Computed values

compound; space group; system; functional; remark; result
gas-phase abstraction Rh(C2H4)2(acac) + NH2 → Rh(CH3C(O)CHC(CH2)O)(C2H4)2 + NH3; -; acac: acetylacetonate; PW6B95-D3(BJ)//ωB97X-D3(BJ); the same calculation in ωB97M-V missed its lab check on transition metals' reaction enthalpies; reaction enthalpy at 298 K -56.7 kJ/mol
reaction MoH(EtCp)* → MoH* + (EtCp)* on Mo(110); -; -; harmonic transition-state theory on RPBE//rev-vdW-DF2; "an adsorbate's ring lies on the surface, and has nearly left its metal; the saddle has no imaginary mode on a rigid slab"; "log10 of the forward rate constant in s⁻¹ (200 °C) 9.9; log10 of the forward rate constant in s⁻¹ (300 °C) 10.5; log10 of the forward rate constant in s⁻¹ (400 °C) 10.8"
β-Ga2O3; C2/m; Nb on Ga's site, on the Ga site with 6 O neighbours at a mean 2.00 Å, net spin 0 μB at charge +2 and 1 μB at charge +1; r2SCAN meta-GGA; -; "mass-weighted displacement ΔQ between the charge states (+2/+1) 1.83 amu^½ Å; largest displacement of an atom between the charge states (+2/+1) 0.12 Å"
interstitial Cl inside the layer in free-standing monolayer ZrNCl (β); -; -; rev-vdW-DF2; "the same atoms are lower as another defect; not checked against measurements"; binding energy of the free neutral atom to the sheet (positive if bound) -2.80 eV
OH-terminated amorphous InGaZnO4 (6.9 OH nm⁻²); -; "band of the bend of OH bonded to Ga and In (mixed with the bend of NH bonded to C and Si; the lower in wavenumber of 2 such; one mode per cell) at the reacting site before the step O-H* + O-SiH2(NHtBu)* → (O)2SiH2* + tBuNH2 (earlier: SiH2(NHtBu)2 binds at O-H and loses NHtBu as tBuNH2), cell covering 1.2 square nanometres"; rev-vdW-DF2; "such values missed their lab check in r2SCAN+rVV10; one small patch, and a learned potential made the glass"; harmonic wavenumber 669 cm-1
[Ru(C3H2O4)2(OH)(H2O)]²⁻(aq); -; "octahedral, doublet, ligand bound by 4 carboxyl O; ligand, in any protonation state: malonate"; ωB97M-V/SMD//B3LYP-D4 with no outer waters; -; "lowest Wiberg bond order from Ru to the ligand's carboxyl O 0.35; highest Wiberg bond order from Ru to the ligand's carboxyl O 0.41; Wiberg bond order from Ru to hydroxide 0.65; Wiberg bond order from Ru to water 0.26"
H migration (outward) at Al3Ti(110) (Al termination); -; H areal density 1.4 nm⁻², from the energetically preferred site 2.15–5 Å below the surface to that in the top 2.15 Å; r2SCAN+rVV10 on rescaled rev-vdW-DF2 geometries; not checked against measurements; overall barrier (without zero-point energy) 0.25 eV
o-HfO2; Pca21, #29; Zr-on-Hf substitution adjacent to the O self-interstitial, charge -1, spin 1/2, about C1 symmetry, nucleus: O with 1 O at 2.00 Å, 2 Hf at 2.06 to 2.07 Å and 1 Zr at 2.32 Å, part of the defect, 2.0 Å from the atom with the most spin; HSE06 hybrid DFT; "this charge is never the stable one; the electron may be partly the host's own"; "principal ¹⁷O hyperfine value (smallest in size) -28.2 MHz; principal ¹⁷O hyperfine value (middle in size) -28.7 MHz; principal ¹⁷O hyperfine value (largest in size) -210 MHz; core-polarization part of the isotropic ¹⁷O hyperfine coupling 51.6 MHz"
gas-phase protolysis Ru(CH3)Cp(CO)2 + HCOOH → Ru(HCOO)Cp(CO)2 + CH4; -; -; ωB97X-D3(BJ); -; "Ru-O distance (new bond in the first product) 2.06 Å; Ru-O Mayer bond order (new bond in the first product) 0.63; Hirshfeld charge on the Ru in the first product 0.38 e; H-C distance (new bond in the second product) 1.10 Å; H-C Mayer bond order (new bond in the second product) 1.00"
MgAl2O4 with an amorphous structure; -; reaction Al-O + HF → Al-F + H-O of one molecule with one Al-O bond, search over bonds of this kind, lowest result; r2SCAN on r2SCAN+rVV10 geometries; "the same calculation in r2SCAN+rVV10 missed its lab check on reaction energies; a learned potential made the glass; the search is unsure in glasses with a metal; the attacked bond doesn't fully break; includes a lasting rearrangement of the glass"; reaction energy (from the free gas and the empty glass, negative if favourable) -2.01 eV
the reaction SiBrI* → SiBr* + I* on Si-terminated ZrSi2(021) (axes c < a < b); -; -; RPBE//rev-vdW-DF2; not checked against measurements; reaction energy (each species adsorbed separately) -1.00 eV
bare Ru(0001) surface; -; band of the antisymmetric deformation of CH3 bonded to C (2 modes per cell) at the reacting site before the step Et* → CH2=CH2* + H* (earlier: Et is adsorbed alone), cell covering 1.0 square nanometres; r2SCAN+rVV10; such values missed their lab check in r2SCAN+rVV10; "harmonic wavenumber (intensity-weighted mean) 1463 cm-1; harmonic wavenumber with D in place of H 1053 cm-1"
acac adsorbed on Al/Ru-terminated RuAl(110); -; acac: acetylacetonate; r2SCAN+rVV10//rev-vdW-DF2; "the same calculation in rev-vdW-DF2 missed its lab check; the slab's lower magnetic state isn't used"; formation energy (against CH4(g), H2O(g) and H2(g)) 3.85 eV
the gas-phase dissociation Co(CO)(NO)(NMe3) → Co(CO)(NO) + NMe3; -; -; B2GP-PLYP-D3(BJ)//ωB97X-D3(BJ); not checked against measurements; bond dissociation energy at 0 K 0.83 eV
non-crystalline In-Zn oxide of metal composition In:Zn = 1:5; -; "O atom (bonded to 4 Zn; 3.27 Å from the defect) at interstitial H (charge -1; as H on metal; nearest metals Zn at 1.7 Å, Zn at 1.8 Å, Zn at 2.2 Å, Zn at 2.7 Å and Zn at 2.7 Å)"; r2SCAN meta-GGA; "not checked against measurements; a learned potential made the glass; usually not the lowest form at this charge; without the cell's charged background, about 0.2 eV higher per unit of positive charge; with the core hole its sign may differ"; "initial-state O 1s binding-energy shift (relative to its element's mean in the defect-free film) -0.11 eV; initial-state O 1s binding-energy shift (relative to the same atom without the defect) -0.04 eV"
pristine Cu(111); -; "surface Cu atom (bonded to 9 Cu, and to C of the adsorbate; 0.1 Å above the adsorbate-free surface's top heavy atom; one of 2 alike) beside intact adsorbed CF2, θ = 1.14 nm⁻²"; RPBE ΔSCF on r2SCAN+rVV10 geometries; its lab check passed, but had no case like this; "core-level Cu 2p3/2 binding energy (from the Fermi level, calibrated to one measured line) 932.97 eV; core-level Cu 2p3/2 binding-energy shift (relative to the substrate's own line) 0.16 eV"